Computed values

trigonal Ti$_3$Re$_8$Al (#156) (+3% biaxial strain in the (0001) plane, other dimensions held) was studied in PBEsol, where its energy difference ΔE with respect to the unstrained lattice equals 50.27 meV atom⁻¹ and its average in-plane stress (tensile positive) equals 15.94 GPa. Within PET-OMat-S (machine-learned potential), CoPtNi2Si4 (Pm) (+2% uniaxial strain along [100], other dimensions held) is found to have an energy difference ΔE with respect to the unstrained lattice of 4.738 meV atom⁻¹ and a stress along the uniaxial loading direction (positive for tension) of 5.618 GPa. Within PET-OMAD-S (machine-learned potential), monoclinic Zr$_3$PdSi$_3$ (#12) (+3% biaxial strain in the (001) plane) is found to have an energy difference ΔE with respect to the unstrained lattice of 23.01 meV atom⁻¹ and an average in-plane stress (tensile positive) of 7.031 GPa. permingeatite (Cu$_3$SbSe$_4$) (-2.25% biaxial strain in the (110) plane, other dimensions held) was studied in PET-OMAD-S (machine-learned potential), where its energy difference ΔE with respect to the unstrained lattice equals 10.69 meV atom⁻¹ and its average in-plane stress (tensile positive) equals -3.622 GPa. Within rigid-ion Morse (force field), monoclinic strontium aluminate (-1.5% biaxial strain in the (100) plane) is found to have an energy difference ΔE with respect to the unstrained lattice of 1.950 meV atom⁻¹ and an average in-plane stress (tensile positive) of -1.631 GPa. Ag2SiO3 (P212121) (-1.6% uniaxial strain along [010]) was studied in MACE-MPA-0+D3(BJ) (machine-learned potential), where its energy difference ΔE with respect to the unstrained lattice equals 0.375 meV atom⁻¹ and its stress along the uniaxial loading direction (positive for tension) equals -0.559 GPa. Within LAK, CaH2 (Fm-3m) (+0.5% biaxial strain in the (001) plane) is found to have an energy difference ΔE with respect to the unstrained lattice of 0.368 meV atom⁻¹ and an average in-plane stress (tensile positive) of 0.598 GPa. Within PBEsol, hexagonal LiO (P63/mmc) (-4.5% biaxial strain in the (10-10) plane, other dimensions held) is found to have an energy difference ΔE with respect to the unstrained lattice of 24.45 meV atom⁻¹ and an average in-plane stress (tensile positive) of -11.17 GPa. Within PET-OMAD-S (machine-learned potential), orthorhombic Na$_4$Si$_3$Ge (#25) (+1% biaxial strain in the (010) plane, other dimensions held) is found to have an energy difference ΔE with respect to the unstrained lattice of 1.321 meV atom⁻¹ and an average in-plane stress (tensile positive) of 0.867 GPa. Within r²SCAN, hexagonal SrPdCu$_4$ (#187) (-0.75% biaxial strain in the (0001) plane) is found to have an energy difference ΔE with respect to the unstrained lattice of 0.947 meV atom⁻¹ and an average in-plane stress (tensile positive) of -1.118 GPa. Within r²SCAN, hexagonal BaRh$_3$Zn$_2$ (#191) (-3.6% biaxial strain in the (0001) plane, other dimensions held) is found to have an energy difference ΔE with respect to the unstrained lattice of 42.55 meV atom⁻¹ and an average in-plane stress (tensile positive) of -11.54 GPa. Within MACE-MPA-0 (machine-learned potential), L10 titanium aluminide (+0.5% uniaxial strain along [001]) is found to have an energy difference ΔE with respect to the unstrained lattice of 0.121 meV atom⁻¹ and a stress along the uniaxial loading direction (positive for tension) of 0.484 GPa. Within SevenNet-0 (machine-learned potential), Co9B2Ge4 (I-42m) (+3% uniaxial strain along [001]) is found to have an energy difference ΔE with respect to the unstrained lattice of 4.719 meV atom⁻¹ and a stress along the uniaxial loading direction (positive for tension) of 4.583 GPa. Within HSE06, CaScSb2 (I4/mmm) (+2.4% biaxial strain in the (001) plane) (remark: doubtful) is found to have an energy difference ΔE with respect to the unstrained lattice of 9.198 meV atom⁻¹. Within BEEF-vdW, kesterite-type CZTS (+2.4% biaxial strain in the (110) plane) is found to have an energy difference ΔE with respect to the unstrained lattice of 8.372 meV atom⁻¹ and an average in-plane stress (tensile positive) of 2.703 GPa. Bi3SbV4O16 (P2) (+1.6% biaxial strain in the (100) plane, other dimensions held) was studied in r²SCAN, where its energy difference ΔE with respect to the unstrained lattice equals 2.941 meV atom⁻¹ and its average in-plane stress (tensile positive) equals 2.513 GPa. Within PET-OMat-S (machine-learned potential), hexagonal molybdenum phosphide (MoP) (#194) (-1% biaxial strain in the (0001) plane) is found to have an energy difference ΔE with respect to the unstrained lattice of 2.170 meV atom⁻¹ and an average in-plane stress (tensile positive) of -2.318 GPa. Within MEAM (force field), monoclinic MnNi$_2$ (#11) (+1.5% uniaxial strain along [100]) is found to have an energy difference ΔE with respect to the unstrained lattice of 1.503 meV atom⁻¹ and a stress along the uniaxial loading direction (positive for tension) of 2.731 GPa. orthorhombic Si$_2$C$_3$ (#74) (+1.6% biaxial strain in the (010) plane) was studied in r2SCAN+D3(BJ)-ATM, where its energy difference ΔE with respect to the unstrained lattice equals 10.65 meV atom⁻¹ and its average in-plane stress (tensile positive) equals 9.462 GPa. orthorhombic NaCuSe (#67) (+2% biaxial strain in the (001) plane) was studied in MACE-MPA-0 (machine-learned potential) (remark: doubtful: it relaxed to a cell whose proportions differ from the given one's by over 8%), where its energy difference ΔE with respect to the unstrained lattice equals 0.909 meV atom⁻¹ and its average in-plane stress (tensile positive) equals 0.308 GPa. Within PET-OMAD-S (machine-learned potential), trigonal BaPbAu$_2$As$_2$ (#164) (+1.6% biaxial strain in the (11-20) plane) is found to have an energy difference ΔE with respect to the unstrained lattice of 3.584 meV atom⁻¹ and an average in-plane stress (tensile positive) of 1.424 GPa. Within GFN1-xTB (tight binding), tetragonal SiGe$_4$C$_3$ (#121) (+4.5% biaxial strain in the (100) plane, other dimensions held) is found to have an energy difference ΔE with respect to the unstrained lattice of 48.59 meV atom⁻¹ and an average in-plane stress (tensile positive) of 10.36 GPa. HfV2Ta6C6 (Immm) (-3.6% biaxial strain in the (010) plane) was studied in PET-OMAD-S (machine-learned potential), where its energy difference ΔE with respect to the unstrained lattice equals 50.38 meV atom⁻¹ and its average in-plane stress (tensile positive) equals -19.23 GPa. scheelite strontium tungstate (-1.2% biaxial strain in the (110) plane) was studied in PET-OMAD-S (machine-learned potential), where its energy difference ΔE with respect to the unstrained lattice equals 1.445 meV atom⁻¹ and its average in-plane stress (tensile positive) equals -1.292 GPa. Within PBEsol, monoclinic Ba$_2$La$_2$O$_5$ (#14) (+1.5% biaxial strain in the (001) plane, other dimensions held) is found to have an energy difference ΔE with respect to the unstrained lattice of 4.054 meV atom⁻¹ and an average in-plane stress (tensile positive) of 2.616 GPa. Within PBEsol, tetragonal CdZn$_4$O$_5$ (#139) (+2% biaxial strain in the (001) plane) is found to have an energy difference ΔE with respect to the unstrained lattice of 4.850 meV atom⁻¹ and an average in-plane stress (tensile positive) of 3.656 GPa. Within PBEsol, orthorhombic Nb$_2$MoO$_8$ (#35) (+2% biaxial strain in the (001) plane) (remark: doubtful: two programs disagree under PBEsol) is found to have an energy difference ΔE with respect to the unstrained lattice of 15.80 meV atom⁻¹. Within SevenNet-0 (machine-learned potential), rhombohedral BiVCl$_6$ (#148) (-1% uniaxial strain along [0001]) is found to have an energy difference ΔE with respect to the unstrained lattice of 0.239 meV atom⁻¹ and a stress along the uniaxial loading direction (positive for tension) of -0.286 GPa. Within Tersoff (force field), 87R-silicon carbide (#160) (+1.5% uniaxial strain along [1-100], other dimensions held) is found to have an energy difference ΔE with respect to the unstrained lattice of 3.460 meV atom⁻¹ and a stress along the uniaxial loading direction (positive for tension) of 7.085 GPa. MnFe2Ni (P4/mmm) (+1.6% biaxial strain in the (001) plane, other dimensions held) was studied in MEAM (force field), where its energy difference ΔE with respect to the unstrained lattice equals 6.261 meV atom⁻¹ and its average in-plane stress (tensile positive) equals 5.103 GPa. monoclinic In$_3$Ga$_4$AlAs$_8$ (#6) (+1% biaxial strain in the (010) plane) was studied in r²SCAN, where its energy difference ΔE with respect to the unstrained lattice equals 2.058 meV atom⁻¹ and its average in-plane stress (tensile positive) equals 1.368 GPa. cubic Ti$_3$AlN (#221) (-1.5% biaxial strain in the (111) plane) was studied in PET-OMAD-S (machine-learned potential), where its energy difference ΔE with respect to the unstrained lattice equals 4.340 meV atom⁻¹ and its average in-plane stress (tensile positive) equals -3.494 GPa.